DFT results

Q: What does MS2 give for orthorhombic FeZn2Al4Ga2 (Amm2) (remark: doubtful: it includes the strain energy of another functional's geometry)?
A: The enthalpy of mixing ΔH_mix from the P-62m end members FeZn2Al6 and FeZn2Ga6 is -12.48 meV/atom.